Calculated properties

| Crystal | Space group | Theory | States at Fermi level with spin-orbit coupling [per eV per atom] |
|---|---|---|---|
| Cr2Pd9Pt | P4/mmm | r2SCAN meta-GGA | 1.38 |